Compound, Case, Method, Remark, Spin density integrated over the atom's Voronoi cell [electrons]
diamond cubic silicon, "Ta_i center, charge +2, spin 3/2, about Td symmetry, nucleus: Si with 4 Si at 2.35 to 2.36 Å, 4.54 Å from the atom with the most spin, mean of 12 alike", DD-PBE0 on HSE06 geometries, sensitive to the k-mesh, 0.010